First-principles data

| Compound | Symmetry | System | Theory | Remark | Result |
|---|---|---|---|---|---|
| BaGa2O4 | P63, hexagonal | - | r2SCAN | - | density ρ 5.13 g/cc; E_compound − E_competing phases 9 meV per atom; atomisation energy per atom 5.17 eV per atom |
| NaErTi2O6 | Pmn21, orthorhombic | - | r2SCAN+rVV10 | - | bulk modulus K 186 GPa |
| BaNi2(AsO4)2 | R-3, rhombohedral | - | derived from displacements and Berry phases for the dielectric response (r2SCAN+U) | - | mean polar phonon frequency 107 1/cm |
| Cu2BeSiS4 | I-42m, tetragonal | - | r2SCAN | - | κph,a (300 K, r2SCAN BTE) 10.45 W/(m K); lattice thermal conductivity along the b axis at room temperature (BTE, r2SCAN) 10.45 W/(m K); lattice thermal conductivity κL in the c direction at room temperature from the phonon BTE with the r2SCAN functional 9.19 W/(m K); phonon mean free path at 50% cumulative lattice thermal conductivity at room temperature (BTE, r2SCAN) 124.9 nm; r2SCAN-BTE orientationally averaged lattice thermal conductivity at room temperature in the isotopically pure limit 10.12 W/(m K); proportion of heat-carrying phonon scattering due to four-phonon interactions in an r2SCAN BTE calculation at room temperature 11.4 % |
| Sr2MnGaO5(010) surface | Ima2, orthorhombic | - | r2SCAN | - | surface energy σ 1.20 J/m2 |
| Ba3CdNb2O9 | P-3c1, trigonal | temperature: 300 | HSE06 | - | lattice thermal conductivity (LTC) along the highest-LTC direction, HSE06-BTE, 300 K 1.94 W/(m K); directionally averaged lattice thermal conductivity κL of the isotopically pure crystal at room temperature from the HSE06 phonon BTE 1.78 W/(m K); 4-phonon scattering normalised by total scattering for heat-transporting modes at room temperature (phonon Boltzmann equation, HSE06 hybrid DFT) 20.4 %; Λ50 at room temperature (phonon BTE, HSE06) 1.7 nm; lattice thermal conductivity along the a axis at room temperature from the Boltzmann transport equation with HSE06 1.94 W/(m K); κL along b at room temperature (BTE, HSE06) 1.94 W/(m K) |
| Y4AlN3(10-12) surface | P63/mmc, hexagonal | - | r2SCAN | - | surface energy σ 1.44 J/m2 |
| ZrCuSiAs-type LaZnAsO | - | - | r2SCAN | - | bulk modulus K 75 GPa |
| inverse perovskite Ca3SnO | - | - | HSE06 | - | calculated band gap Eg 0.37 eV |
| Sr2MnSbO6 | I4/m, tetragonal | - | r2SCAN | - | average volume per atom 12.4 A^3/atom |
| KNb6Se8 | P-6, hexagonal | - | r2SCAN | - | bulk modulus K 84 GPa |
| MgMo2O4 | Fd-3m, cubic | - | r2SCANh | - | calculated min. direct gap 2.49 eV; density ρ 5.70 g/cc; E_compound − E_competing phases 119 meV per atom |
| Ca5CuSi3(0001) surface | P63/mcm, hexagonal | - | r2SCAN | perhaps lowered by a distortion | surface energy σ 0.67 J/m2 |
| TeO3 | R-3c | (01-12) surface | r2SCAN | - | surface energy σ 1.36 J/m2 |
| SrZn2O3 | Immm, orthorhombic | - | HSE06, of the electrons alone, at long wavelengths | - | refractive index anisotropy (Δn) 0.035; refractive index 1.967 |
| HgBeSe2 | I-42d | - | Slack's formula on r2SCAN's elastic constants | - | lattice thermal conductivity at room temperature from the Slack model 3.1 W/(m K) |